Computed values

We ran HSE06 on r2SCAN geometries on the antiphase domain boundary on (110) in cubic zinc(II) sulfide (ZnS) in F-43m, No. 216 (after in-plane rigid-body translation from the ideal structure, 3% compressive strain normal to the plane, including work against the constant stress, fault spacing 30 Å) (remark: not checked against measurements) and found that its calculated BGN is 1.723 eV, its VBM shift relative to the perfect crystal is 1.344 eV, its CBM shift relative to the perfect crystal is -0.378 eV and its calculated band gap of the perfect crystal is 3.387 eV. We ran HSE06 on r2SCAN geometries on the I3 (T2) stacking fault on (0001) in InAs in P63mc (repeated every 57 Å) (remark: a shift away from the gap comes only from the repetition) and found that its calculated BGN is 0.006 eV, its VBM shift relative to the perfect crystal is -0.005 eV and its CBM shift relative to the perfect crystal is -0.011 eV. We ran r2SCAN on the I1 stacking fault on (0001) in BN in P63mc (repeated every 48 Å) (remark: not checked against measurements; a shift away from the gap comes only from the repetition) and found that its calculated BGN is -0.049 eV, its VBM shift relative to the perfect crystal is -0.003 eV and its CBM shift relative to the perfect crystal is 0.046 eV. We ran HSE06 on r2SCAN geometries on the (0001) I1 intrinsic stacking fault in hexagonal gallium(III) nitride (GaN) in P6_3mc, No. 186 (ε_∥ = +2% (biaxial, in-plane, tension positive), repeat distance 49 Å) (remark: not checked against measurements) and found that its calculated BGN is 0.026 eV, its VBM shift relative to the perfect crystal is 0.005 eV, its CBM shift relative to the perfect crystal is -0.021 eV and its calculated band gap of the perfect crystal is 2.945 eV. We ran r2SCAN on the antiphase domain boundary on (110) in cubic carborundum (SiC) in F-43m, No. 216 (after in-plane rigid-body translation from the ideal structure, repeat period 30 Å) (remark: not checked against measurements; a shift away from the gap comes only from the repetition; not converged with the faults' spacing) and found that its calculated BGN is 0.839 eV, its VBM shift relative to the perfect crystal is 0.859 eV and its CBM shift relative to the perfect crystal is 0.020 eV. When the intrinsic stacking fault on (111) in GaSb in F-43m (under 3% compressive strain along the plane's normal, counting the work against that constant stress, repeated every 48 Å) is calculated with TASK on r2SCAN geometries (remark: not checked against measurements; a shift away from the gap comes only from the repetition), the calculated BGN is 0.099 eV, the VBM shift relative to the perfect crystal is -0.008 eV and the CBM shift relative to the perfect crystal is -0.107 eV. We ran TASK on r2SCAN geometries on the intrinsic SF on (111) in cubic beryllium selenide (BeSe) in F-43m, No. 216 (spacing between periodic images d = 51 Å) (remark: not checked against measurements; a shift away from the gap comes only from the repetition) and found that its calculated BGN is -0.019 eV, its VBM shift relative to the perfect crystal is 0.015 eV and its CBM shift relative to the perfect crystal is 0.034 eV. We ran HSE06 on r2SCAN geometries on the (111) CTB in cubic germanium (Ge) in Fd-3m, No. 227 (ε_∥ = +2% (biaxial, in-plane, tension positive), repeat distance 36 Å) (remark: not checked against measurements; the cell has little or no gap; a shift away from the gap comes only from the repetition) and found that its calculated BGN is 0.048 eV, its VBM shift relative to the perfect crystal is -0.001 eV and its CBM shift relative to the perfect crystal is -0.049 eV.